{"compound": "Mo3S5Se3W", "space_group": "Cm", "system": "+1.6% biaxial strain in the (100) plane", "method": "GFN1-xTB (tight binding)", "directional harmonic mean hole mass ⟨1/mh*⟩⁻¹ [mₑ]": 1.292}
{"compound": "Cl6GeK2Sn", "space_group": "Pm", "system": "+1.5% biaxial strain in the (100) plane, other dimensions held", "method": "LDA", "remark": "doubtful", "directional harmonic mean hole mass ⟨1/mh*⟩⁻¹ [mₑ]": 0.987}